First-principles data

Crystal, Symmetry, Functional, Lightness in the CIE L*a*b* color space, CIELAB red-green coordinate a*, b* value, Chroma C*
La3Zn3Al8, "Immm, orthorhombic", r2SCAN, 83, 1, -2, 2
dibismuth tetroxide, "P42/mnm, tetragonal", r2SCAN, 43, -5, -17, 18